Au2Cu3Al2 (space group C2/m) / PBEsol / incompressibility 148 GPa
Rh4InSe8 (space group F-43m) / HSE03 / mean density of states in a window of roughly ±0.4 eV centred on EF 0.494 states/eV per atom
Pd2In (space group Pnma), (100) facet, 8.4 Å film / r2SCAN / surface energy 1.26 J m⁻²
CaPtPdIn (space group F-43m), (110) facet, 4.7 Å film / r2SCAN+SOC / computed energy gap 0.00 eV
ScInSe2 (space group R-3m), (11-20) facet, 3.9 Å film / TASK / CBM depth below vacuum 2.91 eV
SnSi3CGe3 (space group Amm2) / HSE06 / computed energy gap 0.00 eV
Nb4NiPdS8 (space group P-1) / PET-OMat-S (machine-learned potential) / incompressibility 94 GPa
Mg2MnSe3 (space group Cm) / r2SCAN (remark: not the ground state) / max. atomic spin moment ms 4.424 μB